DFT results

At the r2SCAN+rVV10 level, potassium cerium selenide (KCe$_{2}$Se$_{4}$) (Imma, no. 74) shows a magnetic moment per atom of 0.14 Bohr magnetons per atom. At the r2SCAN+rVV10 level, C16H24Mn2N2O10 (P-1) shows a pressure derivative of the band gap of -52.8 meV/GPa, a calculated V(dE_g/dV) of 1.14 eV, a calculated change in the smallest direct energy gap per unit volumetric strain of 1.06 eV, a normalized volume derivative of the magnetic moment, (V/M)(dM/dV) of 0.06 and an incompressibility K of 21.6 GPa. At the r²SCAN level, LaSc$_{2}$Pd$_{9}$ intermetallic (P4/mmm, no. 123) shows a number of electrons in occupied 4d states per Pd atom of 9.3 and an occupied Pd 4d band centre relative to E$_{F}$ of -2.66 eV. According to r2SCAN with spin–orbit coupling, potassium lithium beryllium fluoride (KLiBeF$_{4}$) (P6$_{3}$, no. 173) has a SOC-induced valence-band spin splitting of 21 meV, a spin-splitting coefficient α$_{VB}$ of 0.22 eV Å and a conduction band spin-splitting energy of 0.00 meV.